Calculated properties

Co$_{5}$Cu (space group P2/m, no. 10), -1.5% biaxial strain in the (010) plane
functional: DFT (PBEsol)
net magnetic moment μ: 1.31 μB/atom

Rh$_{4}$NiSi$_{2}$ (space group R$\bar{3}$m, no. 166)
functional: DFT (PBEsol)
lowest optical phonon frequency at Γ (imaginary shown as negative): 141.9 cm⁻¹

MgHfPb$_{2}$O$_{6}$ (space group F$\bar{4}$3m, no. 216)
functional: AM05
atomic volume: 14.2 Å^3/atom

AuGe4 (space group Ccce), +2.4% biaxial strain in the (010) plane
functional: DFT (PBEsol)
theoretical energy band gap: 0.00 eV

BaPbTa2O6 (space group P4/mmm), +2% biaxial strain in the (001) plane
functional: DFT (r2SCAN)
perpendicular strain ε$_{⊥}$ along the (001) normal: -1.178 %

ScTi$_{2}$CrO$_{6}$ (space group R3, no. 146)
functional: DFT (r2SCAN)
remark: doubtful
density: 4.519 g cm⁻³
mean distance to the closest neighbouring atom: 1.999 Å
a: 5.146 Å
c lattice constant: 13.87 Å
average Cr-site bond length (6 nearest neighbors): 2.021 Å

Mg$_{2}$PtAl (space group P6$_{3}$/mmc, no. 194)
functional: OFR2
theoretical energy band gap: 0.00 eV

SrVSbO$_{6}$ (space group P$\bar{1}$, no. 2), P-1 order with 33% unlike pairs
functional: DFT (PBEsol)
median optical excitation energy: 6.548 eV
relative energy E$_{rel}$ (reference: Cm ordering): -42.90 meV/atom

HfTiGe (space group P4/nmm, no. 129), on the lattice of HfTiSi
functional: hybrid DFT (HSE06)
theoretical energy band gap: 0.00 eV

ordered Hf$_{0.25}$Ti$_{0.75}$Si$_{0.5}$Ge$_{0.5}$ (space group Pm, no. 6), +1% uniaxial strain along [001]
functional: DFT (r2SCAN)
a: 5.097 Å
unit cell dimension b: 3.702 Å
c lattice constant: 6.784 Å
density: 6.792 g cm⁻³
mean distance to the closest neighbouring atom: 2.545 Å
minimum distance from Si to its nearest neighbors: 2.402 Å

Ca$_{3}$SiN$_{3}$ (space group R$\bar{3}$, no. 148), on the lattice of Sr3SiN3
functional: PBEsol+D3(BJ)
theoretical energy band gap: 0.75 eV

PbGeSeO$_{6}$ (space group P312, no. 149), +1.5% uniaxial strain along [0001]
functional: DFT (LDA)
elastic strain energy: 0.890 meV/atom
uniaxial stress (tension positive): 1.831 GPa